DFT results

[DFT-r2SCAN] Re-Ru-Ir compound ReRuIr₂ in Cmcm, orthorhombic: formation energy = -0.21 eV per atom
[DFT-r2SCAN] zirconium boride ZrB₈ in C2/m, monoclinic: formation energy = -0.22 eV per atom
[DFT-HSE06] Ca2ReO4 in Pbca: largest atom-resolved magnetic moment = 1.37 Bohr magnetons, magnetization = 0.00 T, lowest energy among non-FM spin configurations, referenced to FM = -192 meV per magnetic atom
[r2SCAN+rVV10] Ca2RuO3(OH)3 in R3: largest atom-resolved magnetic moment = 1.47 Bohr magnetons, magnetization = 0.00 T, lowest energy among non-FM spin configurations, referenced to FM = -1 meV per magnetic atom
[DFT-r2SCAN] Mn2Ga2AlSi in Pmm2: formation energy = -0.11 eV per atom
[DFT-r2SCAN] Ti-Fe-Zn compound TiFeZn in P3m1, trigonal: largest atom-resolved magnetic moment = 2.67 Bohr magnetons, magnetization = 0.31 T, magnitude of the spin polarisation P at the Fermi energy = 22 %
[DFT-r2SCAN] magnesium aluminum ruthenium oxide MgAl₂RuO₆ in R-3, rhombohedral: theoretical density = 4.84 g/cm3, energy relative to competing phases = 112 meV per atom, cohesive energy (E_coh) = 5.75 eV per atom
[r2SCAN+U+rVV10] manganese tungsten oxide Mn₂WO₇ in Immm, orthorhombic: largest atom-resolved magnetic moment = 2.41 Bohr magnetons, magnetization = 0.00 T, lowest energy among non-FM spin configurations, referenced to FM = -1 meV per magnetic atom
[HSE06+D3] BiNiO₂F in Cm, monoclinic: magnetization M = 0.00 μB/atom
[DFT-PBEsol] Sc₆Ga₂BC in Fm-3m, cubic: formation energy = -0.52 eV per atom
[r2SCAN+D4] tellurium disulfide (TeS₂) in C2, monoclinic: magnetization M = 0.00 μB/atom
[DFT-r2SCAN] Zr-Au-Tl compound ZrAuTl in F-43m, cubic: cell volume per atom = 23.1 Å³ per atom